Relaxed structures from a DFT study of the reaction O-H* + (O)2Ti(NMe2)2* → (O)3Ti(NMe2)* + HNMe2 (later ligand exchange; following O-H* + Ti(NMe2)4 → O-Ti(NMe2)3* + HNMe2 and then O-H* + O-Ti(NMe2)3* → (O)2Ti(NMe2)2* + HNMe2; the grafted Ti is bonded to two O of the surface) on hydroxylated anatase TiO2(001), with 4.7 terminal OH per nm²

They can include metastable forms and reference structures, such as a clean host or a free molecule. Learned potentials proposed many of the starting structures, and made any amorphous part.

A slab (C2H15NO78Ti37), relaxed in r2SCAN+rVV10 with the first 63 atoms held:
133
Lattice="11.3252 0 0 0 11.3252 0 0 0 27.5" pbc="T T F"
H 8.209 0.358 6
H 1.219 0.565 6.51
H 5.074 3.08 6.616
O 7.602 0.597 6.709
H 11.316 2.146 6.725
O 0.296 0.587 6.818
O 3.492 0.589 6.821
H 3.692 1.567 6.768
H 7.426 2.144 6.76
O 11.254 3.138 6.788
O 4.137 3.077 6.883
O 7.269 3.125 6.881
O 0.017 5.879 7.621
O 3.733 5.895 7.627
O 7.56 5.909 7.598
O 11.28 9.149 7.622
O 3.805 9.166 7.598
O 7.571 9.197 7.658
Ti 11.31 4.165 8.206
Ti 3.755 10.856 8.22
Ti 7.536 10.867 8.233
Ti 3.772 4.221 8.28
Ti 7.527 4.213 8.252
Ti 11.322 10.812 8.269
Ti -0.001 7.499 8.414
Ti 3.772 7.538 8.405
Ti 7.549 7.511 8.417
O 9.453 11.131 8.65
O 5.666 11.151 8.643
O 1.91 3.917 8.657
O 9.411 4.004 8.693
O 5.644 4.198 8.778
O 5.663 7.532 8.775
O 9.434 7.519 8.785
O 1.884 7.566 8.78
O 1.871 10.9 8.752
O 3.765 3.738 10.233
O 7.541 3.722 10.218
O 11.323 3.737 10.187
O 7.551 11.246 10.197
O 11.315 11.25 10.237
O 3.781 11.277 10.204
O 3.774 7.502 10.328
O 7.546 7.479 10.333
O 11.324 7.494 10.337
Ti 1.874 3.714 10.639
Ti 9.431 3.734 10.633
Ti 5.655 11.305 10.639
Ti 9.438 11.298 10.65
Ti 5.659 3.75 10.664
Ti 1.887 7.501 10.727
Ti 5.658 7.518 10.728
Ti 9.437 7.51 10.728
Ti 1.89 11.271 10.658
O 1.876 1.839 11.058
O 5.665 1.846 11.06
O 9.434 1.844 11.06
O 1.883 5.615 11.093
O 5.657 5.632 11.125
O 9.435 5.617 11.103
O 1.894 9.389 11.119
O 5.66 9.404 11.093
O 9.427 9.398 11.096
O 5.665 11.302 12.632
O 9.415 11.276 12.585
O 1.898 3.73 12.67
O 5.628 3.742 12.694
O 9.437 3.735 12.689
O 1.892 7.502 12.698
O 5.668 7.517 12.697
O 9.429 7.518 12.676
O 1.876 11.296 12.652
Ti 1.881 9.409 13.04
Ti 5.668 9.424 13.032
Ti 9.427 9.406 13.032
Ti 1.867 1.841 13.124
Ti 9.412 1.821 13.066
Ti 5.65 1.854 13.12
Ti 1.896 5.58 13.101
Ti 5.677 5.603 13.136
Ti 9.43 5.589 13.087
O 7.55 9.447 13.44
O 3.773 9.457 13.42
O 11.316 9.468 13.434
O 7.535 1.893 13.517
O 11.298 1.89 13.518
O 0.025 5.669 13.521
O 3.757 1.846 13.556
O 7.549 5.628 13.561
O 3.772 5.673 13.584
O 9.409 1.206 14.884
O 9.475 5.921 15.004
O 5.654 9.344 14.975
O 1.888 9.368 14.982
O 9.435 9.354 14.994
O 1.84 1.597 15.061
O 5.666 1.565 15.055
O 1.868 5.679 15.152
O 5.675 5.746 15.151
Ti 3.774 9.398 15.331
Ti 7.546 9.36 15.371
Ti 11.319 9.425 15.354
Ti 7.56 1.308 15.478
Ti 3.754 1.399 15.524
Ti 11.251 1.381 15.475
Ti 3.774 6.029 15.538
Ti 0.003 6.083 15.472
Ti 7.583 6.027 15.565
O 0.054 7.734 16.097
O 3.771 7.702 16.093
O 3.765 11.009 16.133
O 7.529 7.713 16.171
O 0.025 11.012 16.189
O 7.491 10.951 16.198
O 10.758 2.548 16.691
O 7.987 2.407 16.772
O 3.742 2.445 16.93
H 3.738 3.436 17.041
O 8.051 5.016 16.954
O 10.934 5.033 17.022
O 3.769 5.011 17.102
Ti 9.283 3.652 17.317
H 0.363 4.509 17.327
H 4.426 5.245 17.767
H 9.899 1.462 19.029
N 9.35 3.48 19.161
H 8.784 5.459 19.542
C 9.62 2.2 19.782
C 8.98 4.532 20.082
H 8.734 1.832 20.314
H 10.443 2.287 20.502
H 8.08 4.26 20.647
H 9.789 4.715 20.801

A slab (C2H15NO78Ti37), relaxed in r2SCAN+rVV10 with the first 63 atoms held:
133
Lattice="11.3252 0 0 0 11.3252 0 0 0 27.5" pbc="T T F"
H 8.209 0.358 6
H 1.219 0.565 6.51
H 5.074 3.08 6.616
O 7.602 0.597 6.709
H 11.316 2.146 6.725
O 0.296 0.587 6.818
O 3.492 0.589 6.821
H 3.692 1.567 6.768
H 7.426 2.144 6.76
O 11.254 3.138 6.788
O 4.137 3.077 6.883
O 7.269 3.125 6.881
O 0.017 5.879 7.621
O 3.733 5.895 7.627
O 7.56 5.909 7.598
O 11.28 9.149 7.622
O 3.805 9.166 7.598
O 7.571 9.197 7.658
Ti 11.31 4.165 8.206
Ti 3.755 10.856 8.22
Ti 7.536 10.867 8.233
Ti 3.772 4.221 8.28
Ti 7.527 4.213 8.252
Ti 11.322 10.812 8.269
Ti -0.001 7.499 8.414
Ti 3.772 7.538 8.405
Ti 7.549 7.511 8.417
O 9.453 11.131 8.65
O 5.666 11.151 8.643
O 1.91 3.917 8.657
O 9.411 4.004 8.693
O 5.644 4.198 8.778
O 5.663 7.532 8.775
O 9.434 7.519 8.785
O 1.884 7.566 8.78
O 1.871 10.9 8.752
O 3.765 3.738 10.233
O 7.541 3.722 10.218
O 11.323 3.737 10.187
O 7.551 11.246 10.197
O 11.315 11.25 10.237
O 3.781 11.277 10.204
O 3.774 7.502 10.328
O 7.546 7.479 10.333
O 11.324 7.494 10.337
Ti 1.874 3.714 10.639
Ti 9.431 3.734 10.633
Ti 5.655 11.305 10.639
Ti 9.438 11.298 10.65
Ti 5.659 3.75 10.664
Ti 1.887 7.501 10.727
Ti 5.658 7.518 10.728
Ti 9.437 7.51 10.728
Ti 1.89 11.271 10.658
O 1.876 1.839 11.058
O 5.665 1.846 11.06
O 9.434 1.844 11.06
O 1.883 5.615 11.093
O 5.657 5.632 11.125
O 9.435 5.617 11.103
O 1.894 9.389 11.119
O 5.66 9.404 11.093
O 9.427 9.398 11.096
O 5.665 11.302 12.632
O 9.416 11.277 12.585
O 1.898 3.73 12.671
O 5.628 3.742 12.694
O 9.437 3.735 12.688
O 1.892 7.502 12.698
O 5.669 7.517 12.697
O 9.429 7.518 12.676
O 1.875 11.296 12.652
Ti 1.881 9.41 13.04
Ti 5.668 9.423 13.032
Ti 9.426 9.406 13.032
Ti 1.866 1.842 13.125
Ti 9.412 1.822 13.067
Ti 5.651 1.854 13.121
Ti 1.898 5.581 13.101
Ti 5.676 5.603 13.134
Ti 9.431 5.59 13.087
O 7.55 9.449 13.44
O 3.773 9.457 13.42
O 11.315 9.467 13.434
O 7.535 1.892 13.517
O 11.297 1.891 13.521
O 0.025 5.667 13.521
O 3.756 1.845 13.557
O 7.549 5.627 13.561
O 3.773 5.672 13.582
O 9.409 1.206 14.885
O 9.474 5.925 15.002
O 5.654 9.342 14.975
O 1.889 9.364 14.981
O 9.435 9.353 14.994
O 1.839 1.595 15.062
O 5.665 1.562 15.055
O 1.87 5.678 15.151
O 5.675 5.745 15.152
Ti 3.774 9.397 15.331
Ti 7.545 9.359 15.372
Ti 11.319 9.422 15.353
Ti 7.56 1.306 15.48
Ti 3.752 1.397 15.524
Ti 11.25 1.379 15.477
Ti 3.776 6.029 15.54
Ti 0.003 6.082 15.471
Ti 7.584 6.026 15.563
O 0.053 7.732 16.098
O 3.772 7.702 16.095
O 3.764 11.007 16.133
O 7.528 7.711 16.171
O 7.491 10.949 16.2
O 0.026 11.01 16.188
O 10.756 2.541 16.7
O 7.984 2.403 16.774
O 3.74 2.441 16.933
O 8.053 5.012 16.95
H 3.734 3.431 17.042
O 10.937 5.025 17.015
O 3.771 5.01 17.103
Ti 9.283 3.649 17.318
H 0.365 4.492 17.309
H 4.444 5.228 17.757
H 9.963 1.488 19.057
N 9.337 3.486 19.165
H 8.697 5.445 19.535
C 9.633 2.216 19.797
C 8.918 4.527 20.078
H 8.742 1.819 20.301
H 10.426 2.336 20.545
H 8.019 4.223 20.631
H 9.709 4.736 20.809

A slab (C2H15NO78Ti37), relaxed in r2SCAN+rVV10 with the first 63 atoms held:
133
Lattice="11.3252 0 0 0 11.3252 0 0 0 27.5" pbc="T T F"
H 8.209 0.358 6
H 1.219 0.565 6.51
H 5.074 3.08 6.616
O 7.602 0.597 6.709
H 11.316 2.146 6.725
O 0.296 0.587 6.818
O 3.492 0.589 6.821
H 3.692 1.567 6.768
H 7.426 2.144 6.76
O 11.254 3.138 6.788
O 4.137 3.077 6.883
O 7.269 3.125 6.881
O 0.017 5.879 7.621
O 3.733 5.895 7.627
O 7.56 5.909 7.598
O 11.28 9.149 7.622
O 3.805 9.166 7.598
O 7.571 9.197 7.658
Ti 11.31 4.165 8.206
Ti 3.755 10.856 8.22
Ti 7.536 10.867 8.233
Ti 3.772 4.221 8.28
Ti 7.527 4.213 8.252
Ti 11.322 10.812 8.269
Ti -0.001 7.499 8.414
Ti 3.772 7.538 8.405
Ti 7.549 7.511 8.417
O 9.453 11.131 8.65
O 5.666 11.151 8.643
O 1.91 3.917 8.657
O 9.411 4.004 8.693
O 5.644 4.198 8.778
O 5.663 7.532 8.775
O 9.434 7.519 8.785
O 1.884 7.566 8.78
O 1.871 10.9 8.752
O 3.765 3.738 10.233
O 7.541 3.722 10.218
O 11.323 3.737 10.187
O 7.551 11.246 10.197
O 11.315 11.25 10.237
O 3.781 11.277 10.204
O 3.774 7.502 10.328
O 7.546 7.479 10.333
O 11.324 7.494 10.337
Ti 1.874 3.714 10.639
Ti 9.431 3.734 10.633
Ti 5.655 11.305 10.639
Ti 9.438 11.298 10.65
Ti 5.659 3.75 10.664
Ti 1.887 7.501 10.727
Ti 5.658 7.518 10.728
Ti 9.437 7.51 10.728
Ti 1.89 11.271 10.658
O 1.876 1.839 11.058
O 5.665 1.846 11.06
O 9.434 1.844 11.06
O 1.883 5.615 11.093
O 5.657 5.632 11.125
O 9.435 5.617 11.103
O 1.894 9.389 11.119
O 5.66 9.404 11.093
O 9.427 9.398 11.096
O 5.669 11.306 12.635
O 9.421 11.281 12.606
O 1.905 3.719 12.668
O 5.626 3.729 12.695
O 9.44 3.722 12.69
O 1.872 7.491 12.7
O 5.671 7.521 12.697
O 9.428 7.522 12.656
O 1.893 11.288 12.653
Ti 1.882 9.403 13.04
Ti 5.669 9.425 13.031
Ti 9.427 9.411 13.031
Ti 1.896 1.848 13.097
Ti 9.428 1.844 13.06
Ti 5.664 1.857 13.125
Ti 1.871 5.586 13.126
Ti 5.666 5.605 13.131
Ti 9.421 5.611 13.093
O 3.774 9.418 13.417
O 7.551 9.419 13.438
O 11.316 9.391 13.432
O 0.007 1.801 13.486
O 7.551 1.852 13.531
O 7.536 5.584 13.54
O 3.769 1.811 13.568
O -0.001 5.576 13.559
O 3.761 5.648 13.568
O 9.465 1.406 14.948
O 9.42 6.156 14.938
O 1.889 9.402 14.979
O 9.436 9.424 14.995
O 5.654 9.478 14.973
O 1.838 1.687 15.082
O 5.683 1.686 15.095
O 1.877 5.756 15.141
O 5.662 5.856 15.106
Ti 3.775 9.44 15.33
Ti 11.312 1.339 15.433
Ti 11.321 9.366 15.354
Ti 7.546 9.453 15.37
Ti 3.774 1.449 15.55
Ti 7.582 1.43 15.517
Ti 3.754 6.084 15.513
Ti 11.274 6.061 15.53
Ti 7.563 6.155 15.519
O 3.784 7.767 16.09
O 0.052 11.027 16.128
O 3.748 11.069 16.134
O 0.044 7.762 16.178
O 7.48 7.846 16.182
O 7.528 11.081 16.185
O 8.08 2.524 16.825
O 10.774 4.981 16.827
O 10.918 2.483 16.896
O 7.954 5.138 16.897
O 3.699 2.475 16.978
H 3.721 3.47 17.048
O 3.872 5.041 17.048
H 0.356 2.997 17.199
Ti 9.273 3.863 17.334
H 4.68 5.171 17.56
N 9.328 3.84 19.186
H 9.939 5.845 19.249
H 8.696 1.853 19.375
C 9.658 5.039 19.928
C 8.938 2.711 20.002
H 8.8 5.373 20.525
H 8.058 2.955 20.611
H 10.499 4.853 20.608
H 9.753 2.429 20.68
